DFT results

Fe4ZnCaO8 (R3m), uniaxially strained by -3% along [1-100] / PBE / length of lattice vector a 5.838 Å / lattice parameter c 15.57 Å / theoretical density 4.841 g/cm^3
Pb6Se5Te (P3m1) / PBE / m_h* (harmonic average over directions) 0.345 m₀ / C11 42.99 GPa / C12 43.98 GPa / C13 11.76 GPa / C33 93.29 GPa
Hf2SnGeO8 (Cmmm) / PBE0@PBE / calculated minimum direct energy gap 4.557 eV
SbCl3 (R-3), P = 1 GPa / LDA / conduction-band effective mass 1.19 m₀
YLaO3 (P3m1), P = 2.5 GPa / HSE06 / calculated band gap 5.5 eV
PbMgO2, 2D sheet, biaxial strain ε_∥ = +4% / PBEsol / valence band maximum below the vacuum level 4.5 eV
La2Ni8ZnGa (P-6m2) / PBEsol / N(E) within ~0.4 eV of E_F 0.722 states/eV per atom
GaAl3Sb2As2 (Cmm2) / PBEsol / calculated band gap 0.4 eV
PtNiCu2Al4 (Pmmm), -3% biaxial strain in the (001) plane / PBE / maximum distance from Al to its first-shell neighbors 3.331 Å / lattice strain perpendicular to the (001) planes 5.246 %
AlIn4P2Sb3 (Imm2), (001) biaxial strain, ε = +1% / r2SCAN / atomic volume 30 Å^3/atom
AlNbTiC (P-6m2), (0001) biaxial strain, ε_∥ = +1%, ε_⊥ = 0 / PBEsol / N(E) within ~0.2 eV of E_F 0.363 states/eV per atom / energy difference ΔE with respect to the unstrained lattice 3.556 meV/atom / average in-plane normal stress (+ tensile, − compressive) 4.037 GPa
Pt2Ni2SiGe3 (Pm) / PBEsol / length of lattice vector a 5.439 Å / lattice constant b 3.557 Å / lattice parameter c 5.940 Å / theoretical density 10.89 g/cm^3 / average nearest-neighbour interatomic distance 2.364 Å / angle between the a and c axes of the conventional cell 90.19 degrees
Hf2SrPbO6 (P4mm), lattice fixed to that of PbSrTi2O6 / PBE / lowest optical phonon frequency at Γ (imaginary shown as negative) -60.38 cm^-1
MoTiW2Se8 (Pmm2), P = 1.5 GPa / GFN1-xTB (tight binding) / atomic volume 18 Å^3/atom
Cs2Ge2Cl3Br3 (P-4m2), P = 1 GPa / PBE / length of lattice vector a 5.424 Å / lattice parameter c 10.82 Å / theoretical density 3.952 g/cm^3 / average nearest-neighbour interatomic distance 2.910 Å / minimum first-shell distance around Cs 3.772 Å / maximum distance from Cs to its first-shell neighbors 3.888 Å
BaSrTi2O6 (P4/mmm), +0.8% uniaxial strain along [001] / PBE / mean lateral strain ε_lat -0.197 %